First-principles data

| crystal | system | method | remark | result |
|---|---|---|---|---|
| monoclinic (P21/c) ZrO2 with Ge on 6.25% of the cation sites | stress-free, one quasi-random Zr30Ge2O64 cell | r2SCAN+rVV10 | - | Ge effective coordination number 5.5; d_mean(Ge), bond length 1.921 angstrom; Zr effective coordination number 6.5; d_mean(Zr), bond length 2.132 angstrom; O effective coordination number 3.3; d_mean(O), bond length 2.117 angstrom |
| tetragonal (P42/nmc) ZrO2 with Ge on 6.25% of the cation sites | clamped to the polar phase's (111) plane at -3% biaxial strain, in its own lowest orientation, one quasi-random Zr30Ge2O64 cell | r2SCAN+rVV10 | the tetragonal cell is distorted, and is tetragonal only on average | Ge effective coordination number 4.0; d_mean(Ge), bond length 1.783 angstrom; Zr effective coordination number 6.5; d_mean(Zr), bond length 2.134 angstrom; O effective coordination number 3.0; d_mean(O), bond length 2.097 angstrom |
| tetragonal (P42/nmc) Hf0.5Zr0.5O2 with Ge on 6.25% of the cation sites | clamped to the polar phase's (111) plane at 0% biaxial strain, in its own lowest orientation, one quasi-random Hf15Zr15Ge2O64 cell | r2SCAN+rVV10 | - | Ge effective coordination number 4.0; d_mean(Ge), bond length 1.798 angstrom; Hf effective coordination number 6.3; d_mean(Hf), bond length 2.121 angstrom; Zr effective coordination number 6.5; d_mean(Zr), bond length 2.143 angstrom |
| antipolar Pbca phase of Hf0.5Zr0.5O2 with 9.38% Ge substitution on the cation sublattice | stress-free, one quasi-random Zr15Hf14Ge3O64 cell | r2SCAN+rVV10 | - | Ge effective coordination number 5.3; d_mean(Ge), bond length 1.911 angstrom; Hf effective coordination number 6.8; d_mean(Hf), bond length 2.131 angstrom; Zr effective coordination number 6.7; d_mean(Zr), bond length 2.144 angstrom |
| tetragonal (P42/nmc) ZrO2 with Ge on 12.5% of the cation sites, with the dopants filling adjacent cation planes in turn, normal to the polar phase's c axis | stress-free, Zr28Ge4O64 cell | r2SCAN+rVV10 | - | Ge effective coordination number 4.0; d_mean(Ge), bond length 1.786 angstrom; Zr effective coordination number 6.6; d_mean(Zr), bond length 2.148 angstrom; O effective coordination number 2.8; d_mean(O), bond length 2.066 angstrom |
| a (001) superlattice of rutile TiO2 and GeO2 | 3 and 1 cation planes in turn, stress-free, space group Amm2 | r2SCAN+rVV10 | not checked against measurements | effective coordination number (ECoN) of Ge 6; Δr_max(Ge) from the ideal site 0.01 angstrom; Δr_max(O) from the ideal site 0.05 angstrom |
| polar orthorhombic (Pca2_1) Hf0.5Zr0.5O2, Al on 6.25% of cation sites, Ge on 3.12% of cation sites, compensating O vacancies on 1.56% of O sites | stress-free, one quasi-random Zr15Hf14Al2GeO63 cell | r2SCAN+rVV10 | - | Ge effective coordination number 5.7; d_mean(Ge), bond length 1.899 angstrom; O effective coordination number 3.2; d_mean(O), bond length 2.100 angstrom |
| rutile-type TiO2 with 1 Ge substituted for Ti per 8 formula units | (101) film clamped to the lattice of IrO2, space group P-1 | r2SCAN+rVV10 | not checked against measurements | effective coordination number (ECoN) of Ge 6; Δr_max(Ge) from the ideal site 0.00 angstrom; Δr_max(O) from the ideal site 0.08 angstrom |